Calculated properties

Task: estimate the HSE06-D3(BJ)//r2SCAN+rVV10 with a ωB97M-V cluster correction result for the etch step (*O)3Sn(OH) + HF(g) → (*O)3SnF + H2O(g) (HF replacing OH; Sn in place of the reacting Si atom) on α-cristobalite SiO$_{2}$(101) slab terminated by 4.9 single Si–OH groups per nm² of surface (1.63 nm² cell) (remark: not checked against measurements; a lower adsorbed state, with the proton already passed, may exist).
Answer: adsorption energy before reaction (negative if bound) -0.57 eV

Q: What does ωB97M-V//r2SCAN+rVV10 give for the reaction H(g) + CH3* → CH2* + H2(g) (abstraction by a radical) at a surface C atom on 4H-SiC(000-1) that is otherwise covered with H (a neighbouring C bears H, 0.98 nm² cell) (remark: not checked against measurements)?
A: The adsorption energy before reaction (negative if bound) is 0.04 eV, the reaction energy (from the separated reactants to the separated products) is -0.25 eV, the reaction energy (from the separated reactants to the adsorbed products, before desorption) is -0.31 eV and the desorption energy of the gaseous product is 0.06 eV.

Task: estimate the r2SCAN+rVV10 result for the etch step (*Si)2(*SiH)Si(OH) + HF(g) → (*Si)(*SiH)SiF(OH) + *SiH (HF breaking the Si-Si back bond) on H-terminated Si(100)-(2×1) (one H per dimer atom) (1.18 nm² cell) (remark: not checked against measurements).
Answer: adsorption energy before reaction (negative if bound) -0.55 eV and reaction energy (from the separated reactants to the product) -0.80 eV

Q: What does ωB97M-V//r2SCAN+rVV10 give for the ligand transfer F* + AlCl(CH3)2 → Cl* + AlF(CH3)2, which hands Cl to a top Hf atom (originally bonded to 5 F and 3 O) on fluorinated (-111) surface of monoclinic HfO$_{2}$ with 18.3 F atoms per nm² (1.31 nm² cell) (remark: not checked against measurements; the starting site has a lower form; the surface is metastable, as it has a lower form)?
A: The adsorption energy before reaction (negative if bound) is -1.50 eV and the reaction energy (from the separated reactants to the adsorbed products, before desorption) is -1.09 eV.

Task: estimate the RPBE//r2SCAN+rVV10 result for the reaction GaCl3(g) → GaCl2* + Cl* (dissociative adsorption; GaCl2 goes to the Ga adatom and Cl to the Ga rest atom) at an adatom and the nearest rest atom (bare Ga and bare Ga) on bare GaN(0001)-2×2 surface with Ga adatoms (1.05 nm² cell) (remark: not checked against measurements).
Answer: adsorption energy before reaction (negative if bound) -1.87 eV and reaction energy (from the separated reactants to the product) -2.07 eV

Q: What does RPBE//r2SCAN+rVV10 give for the etch step (*Ge)2GeCl2 + Cl2(g) → (*Ge)GeCl3 + *GeCl (Cl2 breaking the Ge-Ge back bond; once the site has reacted with 1 Cl2) on Ge(100)-(2×1):Cl with one Cl on each dimer atom (1.28 nm² cell) (remark: not checked against measurements; includes the strain of a crowded layer)?
A: The adsorption energy before reaction (negative if bound) is 0.16 eV and the reaction energy (from the separated reactants to the product) is -1.13 eV.

Q: What does rev-vdW-DF2//r2SCAN+rVV10 give for the ligand transfer F* + SOCl2 → Cl* + SOFCl, which hands Cl to a top Zn atom (originally bonded to 4 F and 1 O) on fluorinated wurtzite ZnO(10-10), with 11.9 F per nm² (1.34 nm² cell) (remark: not checked against measurements; the surface is metastable, as it has a lower form)?
A: The adsorption energy before reaction (negative if bound) is -0.32 eV, the reaction energy (from the separated reactants to the adsorbed products, before desorption) is 0.01 eV and the reaction energy (from the separated reactants to the separated products, in the surface's lowest form found) is -0.53 eV.

Task: estimate the ωB97M-V//r2SCAN+rVV10 result for the reaction Si-H* + SiH(NMe2)3 → Si-SiH(NMe2)2* + HNMe2 (ligand exchange on a hydrogen-ended surface) on H-terminated Si$_{0.5}$Ge$_{0.5}$(100)-(2×1) with one H per dimer atom (1.22 nm² cell) (remark: not checked against measurements; one random arrangement of the alloy).
Answer: adsorption energy before reaction (negative if bound) -0.71 eV, reaction energy (from the separated reactants to the separated products) 0.07 eV and reaction energy (from the separated reactants to the adsorbed products, before desorption) 0.21 eV

Q: What does RPBE//r2SCAN+rVV10 give for the reaction O-H* + SnCl4 → O-SnCl3* + HCl (first ligand exchange) on hydroxylated rutile-SnO$_{2}$(110) carrying 4.7 terminal OH nm⁻² and 4.7 bridging OH nm⁻² (1.29 nm² cell) (remark: not checked against measurements; sensitive to the slab's thickness)?
A: The adsorption energy before reaction (negative if bound) is 0.53 eV, the reaction energy (from the separated reactants to the separated products) is 0.93 eV, the reaction energy (from the separated reactants to the separated products, at the best site found) is 0.81 eV, the reaction energy (from the separated reactants to the adsorbed products, before desorption) is 0.94 eV and the desorption energy of the gaseous product is -0.01 eV.

Task: estimate the RPBE//r2SCAN+rVV10 result for the reaction PH3(g) → PH2* + H* (dissociative adsorption) at the two atoms of one dimer (bare Si and bare Si) on clean Si(001)-(2×1) with one top-layer As neighbour that is not bonded to the reaction site, at the nearest like site (2.36 nm² cell) (remark: not checked against measurements; the adsorbed state is at another site).
Answer: adsorption energy before reaction (negative if bound) -0.73 eV

Task: estimate the HSE06-D3(BJ)//r2SCAN+rVV10 with a ωB97M-V cluster correction result for the etch step (*N)2(*NH)TiF + H2O(g) → (*N)2TiF(OH)···*NH2 (H2O adding across the Ti-N back bond (to *NH); Ti in place of the reacting Si atom) on β-Si$_{3}$N$_{4}$(0001) (NH$_{2}$: 6.0 nm⁻², NH: 6.0 nm⁻²) (1.50 nm² cell) (remark: not checked against measurements).
Answer: adsorption energy before reaction (negative if bound) -0.50 eV and reaction energy (from the separated reactants to the product) -0.40 eV